According to LDA, a bilayer of WSiGeN4 (N-Ge-N-W-N-Si-N from the bottom) on MoSi2N4 midway between AbBcBbA BaAcAaB and AbBcBbA CbBaBbC stacking (sites labeled bottom to top, uppercase for anions and lowercase for cations, strained to the same lattice parameter) (remark: not checked against measurements) has an energy relative to the AbBcBbA BaAcAaB stacking of 32.06 meV per unit cell, a distance from the top atomic plane of the lower layer to the bottom atomic plane of the upper layer of 3.040 Å and an electrostatic potential jump from the vacuum below to the vacuum above of 549.2 mV.

At the optB86b-vdW level, a bilayer of WSiGeN4 (N-Ge-N-W-N-Si-N from the bottom) on WSiGeN4 (N-Si-N-W-N-Ge-N from the bottom) midway between AbBcBbA BaAcAaB and AbBcBbA CbBaBbC stacking (stacking written from the bottom layer up, anion sites capitalized) (remark: not checked against measurements) shows an energy relative to the AbBcBbA BaAcAaB stacking of 28.81 meV per unit cell and a distance from the top atomic plane of the lower layer to the bottom atomic plane of the upper layer of 2.978 Å.

At the r²SCAN+rVV10 level, a bilayer of MoSiGeN4 (N-Ge-N-Mo-N-Si-N from the bottom) on MoSi2N4 in AbBcBbA AcCbCcA stacking (sites lettered from the bottom, anions in capitals, strained to a common lattice) (remark: not checked against measurements) shows an energy relative to the AbBcBbA BaAcAaB stacking of 84.51 meV per unit cell, a distance from the top atomic plane of the lower layer to the bottom atomic plane of the upper layer of 3.416 Å and an electrostatic potential jump from the vacuum below to the vacuum above of 570.9 mV.